Calculated properties

HSE06 gives Ag2 As1 Li1 S3 Te1 [Pmn21] a computed minimum direct band gap of 1.40 eV. r²SCAN gives O9 Sr3 Ti1 V2 [P-3m1] a volume of 11.5 Å^3/atom.